Computed values

Meep, on r²SCAN predicts that RhV (space group Cmmm, no. 65) has a dense-line contrast of the mask of 91.1 % and a mask-induced best-focus difference between two pitches of 14.4 nm.
Meep, on r²SCAN gives Ru3V2Si (space group Cmmm, no. 65) a dense-line contrast of the mask of 92.0 % and a mask-induced best-focus difference between two pitches of 10.9 nm.
Meep, on r²SCAN gives Ga2Au2Mg (space group P63/mmc, no. 194) a dense-line contrast of the mask of 94.0 % and a mask-induced best-focus difference between two pitches of 15.7 nm.
Meep, on r²SCAN predicts that Mo2W (space group Fmmm, no. 69) has a dense-line contrast of the mask of 90.3 % and a mask-induced best-focus difference between two pitches of 12.7 nm.
Meep, on r²SCAN predicts that AuTbSb2 (space group P4/nmm, no. 129) has a dense-line contrast of the mask of 93.7 % and a mask-induced best-focus difference between two pitches of 9.3 nm.
Meep, on r²SCAN gives ZrMn6Ge6 (space group P6/mmm) a dense-line contrast of the mask of 92.7 % and a mask-induced best-focus difference between two pitches of 7.4 nm.
Meep, on r²SCAN gives PtMg2Si (space group P63/mmc, no. 194) a dense-line contrast of the mask of 94.5 % and a mask-induced best-focus difference between two pitches of 9.8 nm.
Meep, on r²SCAN gives Zr3CBi (space group Cmcm, no. 63) a dense-line contrast of the mask of 93.8 % and a mask-induced best-focus difference between two pitches of 6.6 nm.